Calculated properties

At the r2SCAN+U shifted to the HSE06 gap level, MoMnF6 (R-3, rhombohedral) shows a n(0) of 1.60, a high-frequency dielectric constant of 2.58, a real refractive index (589 nm) of 1.64, a long-wavelength Δn of 0.023, a refractive-index anisotropy at 589 nm of 0.033 and a direct absorption onset at α = 1 μm⁻¹ of 2.39 eV.

At the r2SCAN meta-GGA level, SnMgPr (Pnma, orthorhombic) shows a mean net atomic charge of Pr from Bader analysis of 1.23 e, a mean net atomic charge of Mg from Bader analysis of 1.37 e and a mean net atomic charge of Sn from Bader analysis of -2.60 e.

According to r2SCAN meta-GGA, Sr2Ni3PdSn4 (P-4m2) has a Sr 4d contribution to N(EF) in states per eV per Sr atom of 0.46, a Ni 3d contribution to N(EF) in states per eV per Ni atom of 0.59, a Pd 4d contribution to N(EF) in states per eV per Pd atom of 0.27, a Sn 5s contribution to N(EF) in states per eV per Sn atom of 0.040 and a Sn 5p contribution to N(EF) in states per eV per Sn atom of 0.49.

According to r2SCAN meta-GGA, GaNiSc (C2/m, monoclinic) has a main component Vzz of the EFG tensor at Sc of 1.40 ×10²¹ V/m², a Sc quadrupolar asymmetry parameter ηQ of 0.87, a Sc quadrupolar coupling magnitude of 7.46 MHz, a highest nuclear quadrupole resonance frequency of scandium of 1.47 MHz, a main component Vzz of the EFG tensor at Ni of 4.28 ×10²¹ V/m² and a Ni quadrupolar asymmetry parameter ηQ of 0.15.

According to r2SCAN meta-GGA, strontium gadolinium tantalate (Sr2GdTaO6) (P21/c, monoclinic) has a valence band edge splitting ΔEv between spin channels of 0.23 eV and an onset of opposite-spin states above the bottom of the conduction band of 0.22 eV.

According to HSE06 hybrid DFT, Sc2GeTe (R3m, rhombohedral) has a calculated SOC-corrected band gap of 0.00 eV.

At the r2SCAN meta-GGA level, TcCs2OF5 (I4mm, tetragonal) shows a Tc magnetic moment of 0.92 Bohr magnetons and an O magnetic moment of 0.09 Bohr magnetons.

According to r2SCAN+rVV10 shifted to the HSE06 gap, Sc2Ba3O5I2 (I4/mmm, tetragonal) has a direct absorption onset at α = 1 μm⁻¹ of 5.20 eV, a calculated E_onset − Eg of 0.32 eV, a direct absorption onset at α = 10 μm⁻¹ of 5.64 eV, an α_dir(589 nm) of 0.00 per μm and a η_max of an ideal 0.5 μm thick solar cell (direct transitions only) of 0.0 %.

At the r2SCAN shifted to the HSE06 gap + spin-orbit coupling level, AgKTeCl6 (P312, trigonal) shows a refractive index at 589 nm (E ⊥ c) of 2.07 and a refractive index nc at 589 nm of 2.00.

At the r2SCAN meta-GGA level, Ni3FeB2 (Fmm2, orthorhombic) shows a C44 of 87.5 GPa, a C55 of 110 GPa and a C66 of 115 GPa.

At the r2SCAN meta-GGA level, aluminium trifluoride (AlF3) (Im-3, cubic) shows a 3p-projected electron count per Al site in the occupied bands of 0.5, a VBM-referenced center of mass of the occupied Al 3p partial DOS of -3.55 eV, a 2p-projected electron count per F site in the occupied bands of 5.7 and a VBM-referenced center of mass of the occupied F 2p partial DOS of -1.93 eV.

At the r2SCAN+rVV10 level, MgCe2Rb3S6 (C2/m, monoclinic) shows a density of states at the Fermi level of 0.88 per eV per atom.

According to r2SCAN meta-GGA, Pt2Mg4Ca (P42/mnm, tetragonal) has a Ca 3d contribution to N(EF) in states per eV per Ca atom of 0.37 and a Pt 5d contribution to N(EF) in states per eV per Pt atom of 0.13.

At the r2SCAN meta-GGA level, Sn4CuNiSr2 (Amm2, orthorhombic) shows an average Bader volume of Sr of 20.0 Å³, an average Bader volume of Ni of 18.1 Å³, an average Bader volume of Cu of 18.8 Å³ and an average Bader volume of Sn of 30.5 Å³.

At the r2SCAN meta-GGA level, plutonyl(VI) sulfate (PuO2(SO4)) (P21/c, monoclinic) shows a mh at 8° to [100] of 12 m₀, a hole eff. mass (b direction) of 23 m₀ and a hole effective mass at 8° from the normal to the ab plane of 48 m₀.

At the r2SCAN meta-GGA level, Ga2AuPdSr (P4/nmm, tetragonal) shows a spectral extent of optical hyperbolicity of 0.00 eV and an avg. Im ε_inter for λ from 800 to 2500 nm of 42.

At the HSE06 hybrid DFT level, H3OCl (R3m, rhombohedral) shows a calculated band gap of 6.8 eV.

According to r2SCAN meta-GGA, Sr3Pd7Au2 (R-3m) has a reflectance at 450 nm of 49 %, a reflectance at 550 nm of 56 %, a reflectance at 633 nm of 58 % and a reflectance at 650 nm of 58 %.

According to r2SCAN meta-GGA, InNi2Tm2 (Cmmm, orthorhombic) has a density of states at the Fermi level of 0.49 per eV per atom.

According to r2SCAN+U+rVV10, MnFr2Br5 (I4mm, tetragonal) has a Mn magnetic moment of 3.98 Bohr magnetons.

At the r2SCAN meta-GGA level, TaWIr6 (P4/mmm) shows a mean net atomic charge of Ta from Bader analysis of 1.78 e, a mean net atomic charge of W from Bader analysis of 1.37 e and a mean net atomic charge of Ir from Bader analysis of -0.52 e.

According to r2SCAN+rVV10, ordered Rb0.5Na0.5HgI3 (R3, rhombohedral) has a formation energy from the elements of -0.8 eV atom⁻¹.

At the r2SCAN meta-GGA level, Ga3RhTa2 (P63/mmc, hexagonal) shows a reflectance dip wavelength of 540 nm and a reflectance at the dip of 46 %.

According to r2SCAN+rVV10 shifted to the HSE06 gap, HgBaBr4 (I41/a, tetragonal) has a refractive index at 589 nm (E ⊥ c) of 2.05 and a refractive index nc at 589 nm of 2.00.

According to r2SCAN meta-GGA, PbAgRb2F6 (Fm-3m, cubic) has an average volume per atom of 19 Å³/atom.

At the r2SCAN+rVV10 level, SnY3Rb3S8 (R-3m, rhombohedral) shows a 3p-projected electron count per S site in the occupied bands of 4.9 and a VBM-referenced center of mass of the occupied S 3p partial DOS of -1.43 eV.

According to r2SCAN meta-GGA, Cr4GdRb5O16 (P2/m, monoclinic) has a hole eff. mass (b direction) of 8.2 m₀ and an a-axis hole effective mass of 11 m₀.

At the r2SCAN shifted to the HSE06 gap level, Ga4CaO7 (Pmn21, orthorhombic) shows an a-axis refractive index at 589 nm of 1.76, a refractive index for 589 nm light polarised parallel to the b-axis of 1.74 and a refractive index nc at 589 nm of 1.74.

According to r2SCAN+rVV10 shifted to the HSE06 gap, C10H9AuBrNS (P-1, triclinic) has a n(0) of 1.93, a high-frequency dielectric constant of 3.71, a real refractive index (589 nm) of 2.00, a long-wavelength Δn of 0.468, a refractive-index anisotropy at 589 nm of 0.545 and an Abbe number of 17.

According to r2SCAN meta-GGA, BiAu2Ag (P4/mmm, tetragonal) has a density of states at the Fermi level of 0.36 per eV per atom.

According to r2SCAN+U, AgBiCo2F8 (Cmmm) has a C44 of 32.4 GPa, a C55 of 3.8 GPa and a C66 of 1.0 GPa.

According to r2SCAN+rVV10 shifted to the HSE06 gap, C9H14N2O2S (P-1) has a direct absorption onset at α = 1 μm⁻¹ of 3.67 eV, a calculated E_onset − Eg of 0.09 eV, a direct absorption onset at α = 10 μm⁻¹ of 3.68 eV, an α_dir(589 nm) of 0.00 per μm and a η_max of an ideal 0.5 μm thick solar cell (direct transitions only) of 0.6 %.